DFT results

amorphous Nb2O5, reaction Nb-O + HF → Nb-F + H-O of one molecule with one Nb-O bond, at one 2 Å bond picked as typical, with the attacked Nb bonded to 6 O, and the leaving O to 2 Nb at an angle of 163° to the bond, at the transition state; r2SCAN+rVV10 (remark: a learned potential made the glass; other bonds change too; the attacked bond doesn't fully break); Bader charge of the attacked Nb 2.83 e; Bader charge of the leaving O -1.23 e; Bader charge of the molecule's F -0.76 e; Bader charge of the transferred H 0.68 e